Computed values

Within r²SCAN, interstitial vanadium diffusion in wurtzite aluminum nitride (space group P6_3mc, no. 186) (path: the lowest for long-range travel within one plane, charge +2) (remark: depends on the cell's size; a rival form or path lies close; the supercell may bias an open shell's anisotropy; a doubtful electronic state; it may have changed its form; not checked against measurements) is found to have a migration barrier at -2% biaxial strain in the (001) plane of 2.422 eV.